{"formula": "tetragonal Mg4Au3Ga", "sg": "P4/mmm", "case": "(110) face, slab thickness = 6.9 Å", "xc": "PBEsol", "remark": "doubtful", "DOS near EF (about ±0.2 eV) [states/eV per atom]": 0.350}
{"formula": "orthorhombic CaZn2GaAl", "sg": "Imm2", "case": "(100) face, slab thickness = 8.1 Å", "xc": "vdW-DF-cx", "remark": "doubtful", "DOS near EF (about ±0.2 eV) [states/eV per atom]": 0.375}
{"formula": "tetragonal MgHfZrAg", "sg": "P4mm", "case": "(110) face, slab thickness = 6.7 Å", "xc": "LDA", "DOS near EF (about ±0.2 eV) [states/eV per atom]": 1.130}
{"formula": "orthorhombic In2AlN2P", "sg": "Imm2", "case": "(010) face, slab thickness = 10.0 Å", "xc": "HSE06", "DOS near EF (about ±0.2 eV) [states/eV per atom]": 0.069}
{"formula": "hexagonal Y2SnC", "sg": "P6_3/mmc", "case": "(11-20) face, slab thickness = 7.2 Å", "xc": "r2SCAN", "remark": "doubtful", "DOS near EF (about ±0.2 eV) [states/eV per atom]": 0.456}
{"formula": "tetragonal LaAu2GaSi", "sg": "P4/nmm", "case": "(100) face, slab thickness = 4.3 Å", "xc": "r2SCAN", "DOS near EF (about ±0.2 eV) [states/eV per atom]": 0.728}
{"formula": "PtCu2", "case": "thin (001)-oriented layer, film thickness ~11 Å", "xc": "r2SCAN", "DOS near EF (about ±0.2 eV) [states/eV per atom]": 0.440}
{"formula": "trigonal La3P2S", "sg": "P-3m1", "xc": "TM", "DOS near EF (about ±0.2 eV) [states/eV per atom]": 0.304}
{"formula": "Zr3Fe2Au", "case": "thin (101)-oriented layer, approximately 9 Å thick, indexed in the unit cell of the ordered structure", "xc": "PBEsol", "DOS near EF (about ±0.2 eV) [states/eV per atom]": 1.073}
{"formula": "Mg2PtPd3", "sg": "Cmmm", "case": "(010) surface, 12.1 Å film", "xc": "optPBE-vdW", "remark": "doubtful", "DOS near EF (about ±0.2 eV) [states/eV per atom]": 0.568}
{"formula": "MnS2", "sg": "P-3m1", "xc": "LDA", "DOS near EF (about ±0.2 eV) [states/eV per atom]": 0.734, "mean magnitude of the group velocity on the Fermi surface [10⁵ m/s]": 3.108, "spin polarization ratio near the Fermi energy [%]": -28.11, "highest spin moment of any atom [Bohr magnetons]": 2.258, "E_MCA (positive: easy axis, negative: easy plane) [meV atom⁻¹]": -0.074, "volumetric magnetocrystalline anisotropy Kmc (positive for easy axis, negative for easy plane) [MJ/m³]": -0.793, "lab value": "MnS2 (Pa-3): ordered moment 5 μB (for Mn, 4.2 K)"}
{"formula": "HfPdCu", "case": "thin (110)-oriented layer, ≈7 Å thick, Cu → Co substitution at the outermost Cu sites", "xc": "r2SCAN", "DOS near EF (about ±0.2 eV) [states/eV per atom]": 0.688, "spin polarization ratio near the Fermi energy [%]": -37.04, "highest spin moment of any atom [Bohr magnetons]": 1.622}
{"formula": "tetragonal LaFeSn3", "sg": "I4mm", "case": "(100) face, slab thickness = 7.0 Å", "xc": "r2SCAN", "DOS near EF (about ±0.2 eV) [states/eV per atom]": 0.507, "spin polarization ratio near the Fermi energy [%]": -43.50, "highest spin moment of any atom [Bohr magnetons]": 2.750}
{"formula": "Zr4NbPd3", "case": "thin (110)-oriented layer, ≈7 Å thick, Pd → Pt substitution at the outermost Pd sites", "xc": "HISS+SOC", "DOS near EF (about ±0.2 eV) [states/eV per atom]": 0.914}
{"formula": "trigonal LaYGa2Al2", "sg": "P-3m1", "xc": "r2SCAN", "DOS near EF (about ±0.2 eV) [states/eV per atom]": 0.468}
{"formula": "hexagonal Hf4InC2As", "sg": "P-6m2", "case": "(11-20) face, slab thickness = 8.3 Å", "xc": "BEEF-vdW", "DOS near EF (about ±0.2 eV) [states/eV per atom]": 0.490}
{"formula": "Heusler NbCo2Al", "case": "(110) face, slab thickness = 4.2 Å", "xc": "r2SCAN", "DOS near EF (about ±0.2 eV) [states/eV per atom]": 0.821, "spin polarization ratio near the Fermi energy [%]": 2.09, "highest spin moment of any atom [Bohr magnetons]": 0.739}
{"formula": "V2AlC", "sg": "R3m", "case": "(11-20) surface, 8.6 Å film", "xc": "r²SCAN+D3(BJ)-ATM", "DOS near EF (about ±0.2 eV) [states/eV per atom]": 0.613}
{"formula": "SrAl", "case": "thin (10-10)-oriented layer, ≈12 Å thick, Al → In substitution at the outermost Al sites", "xc": "PBEsol", "DOS near EF (about ±0.2 eV) [states/eV per atom]": 1.001}
{"formula": "rhombohedral ScCu4P2", "sg": "R-3m", "xc": "LDA", "DOS near EF (about ±0.2 eV) [states/eV per atom]": 0.193}
{"formula": "InTeS2", "sg": "R-3m", "xc": "r²SCAN-L", "DOS near EF (about ±0.2 eV) [states/eV per atom]": 0.354, "mean magnitude of the group velocity on the Fermi surface [10⁵ m/s]": 5.149}
{"formula": "cubic RuPdGa2", "sg": "Fm-3m", "xc": "HSEsol", "DOS near EF (about ±0.2 eV) [states/eV per atom]": 0.336, "mean magnitude of the group velocity on the Fermi surface [10⁵ m/s]": 5.603}
{"formula": "tetragonal Ca5ZnIn4", "sg": "P4/mmm", "case": "(110) face, slab thickness = 10.7 Å", "xc": "HSE06", "remark": "doubtful: the cells may differ in a second way, such as a distortion that only some of them made, so their differences needn't come from the stated change", "DOS near EF (about ±0.2 eV) [states/eV per atom]": 0.435}
{"formula": "Hf3CuC", "sg": "Cmcm", "case": "(110) surface, 9.5 Å film", "xc": "HSE06", "DOS near EF (about ±0.2 eV) [states/eV per atom]": 0.508}